According to PBEsol+DMFT, the neutral Fe_{Co} defect in monoclinic Co1 Fe1 Sb4 [P2/m] (24-atom cell) has a maximum PM-phase persistent d-shell moment of 0.676 μ_B and an instantaneous d-shell moment (maximum over sites) of 1.744 μ_B.

At the PBEsol+DMFT level, the (010) surface of CrIr5 [Cmmm] (11.4 Å film) shows a maximum PM-phase persistent d-shell moment of 0.716 μ_B, an instantaneous d-shell moment (maximum over sites) of 2.121 μ_B and a quasiparticle mass enhancement 1/Z of 1.243.

According to PBEsol+DMFT, a neutral Ni vacancy (next to 4 Co, 4 Mn and 4 Ni) in Mn2Co3Ni3 [P4mm] (32-atom cell) has a maximum PM-phase persistent d-shell moment of 3.481 μ_B and an instantaneous d-shell moment (maximum over sites) of 3.656 μ_B.

At the PBEsol+DMFT level, the (010) surface of orthorhombic Al2 Ti1 [Pmmn] (3.7 Å film) shows a maximum PM-phase persistent d-shell moment of 0.325 μ_B, an instantaneous d-shell moment (maximum over sites) of 1.707 μ_B and a quasiparticle mass enhancement 1/Z of 1.212.

According to PBEsol+DMFT, the Bi_{Ti} defect in trigonal O9 Rh1 Sr3 Ti2 [P-3m1] (1 in 6) has a maximum PM-phase persistent d-shell moment of 0.504 μ_B and an instantaneous d-shell moment (maximum over sites) of 1.288 μ_B.

At the PBEsol+DMFT level, the Pd_{Mg} defect in chalcopyrite magnesium silicon arsenide (1 in 16) shows a maximum PM-phase persistent d-shell moment of 0.022 μ_B and an instantaneous d-shell moment (maximum over sites) of 0.671 μ_B.

At the PBEsol+DMFT level, cubic Cu1 S4 Zn3 [P-43m] shows a maximum PM-phase persistent d-shell moment of 0.050 μ_B, an instantaneous d-shell moment (maximum over sites) of 0.458 μ_B and a quasiparticle mass enhancement 1/Z of 1.024.

At the PBEsol+DMFT level, Hg substituting for Ga in Fe5Ga2Si [I4/mmm] (25% Hg) shows a maximum PM-phase persistent d-shell moment of 2.167 μ_B and an instantaneous d-shell moment (maximum over sites) of 2.496 μ_B.

At the PBEsol+DMFT level, cubic Ca1 Cu3 O4 [Pm-3n] shows a maximum PM-phase persistent d-shell moment of 0.805 μ_B and an instantaneous d-shell moment (maximum over sites) of 0.927 μ_B.

At the PBEsol+DMFT level, the Cr_{W} defect in orthorhombic tungsten diphosphide (1 in 12) shows a maximum PM-phase persistent d-shell moment of 0.258 μ_B and an instantaneous d-shell moment (maximum over sites) of 1.891 μ_B.

At the PBEsol+DMFT level, ε-Fe5Al8 shows a maximum PM-phase persistent d-shell moment of 1.298 μ_B and an instantaneous d-shell moment (maximum over sites) of 2.050 μ_B.

According to PBEsol+DMFT, rhombohedral F6 Ni1 Pd1 [R-3] has a maximum PM-phase persistent d-shell moment of 1.907 μ_B and an instantaneous d-shell moment (maximum over sites) of 1.934 μ_B.